Simulation summary

Calculations on the etch step (*O)SiF3 + CF2(g) → SiF3-CF2-*O (CF2 inserting into the Si-O back bond; once the site has reacted with 1 HF) on α-quartz SiO2(0001) with 9.7 F per nm² (1.44 nm² cell) with HSE06-D3(BJ)//r2SCAN+rVV10 (remark: r2SCAN+rVV10 missed its lab check on barriers) yield an E$_{act}$ (adsorbed reactants → TS) of 1.27 eV, a barrier height relative to the separated reactants of 1.08 eV, an energy barrier for the reverse reaction of 1.63 eV and an overall energy barrier (largest rise from any state to a later one) of 1.27 eV. Calculations on the reaction GeH2* → Ge* + H2(g) (elimination from an adsorbed fragment; the group's H leaves with one of its own H atoms) bridging neighbouring atoms of two dimers in one row (Si and Si) on otherwise bare Si(001)-(2×1) (surface supercell of 2.36 nm²) with HSE06-D3(BJ)//r2SCAN+rVV10 (remark: not checked against measurements; a state with two lone dangling bonds may have a lower, spin-polarized form) yield an energy barrier of 1.81 eV and an activation energy of the reverse reaction starting from the adsorbed products of 0.62 eV.